DFT results

Task: estimate the DFT-r2SCAN result for cubic ZnS (+1.6% isotropic strain within the (110) plane).
Answer: lowest q = 0 optical phonon frequency ν_opt (minus sign if imaginary) 258.7 cm^-1, average κ_L at 300 K 30.20 W/(m·K) and Tr(κ_L)/3 at 300 K with zero isotopic mass variance 32.73 W/(m·K)
Experimentally, unstrained ZnS (zincblende, F-43m) has a thermal conductivity of 26.4 W/(m K) (273 K, mineral).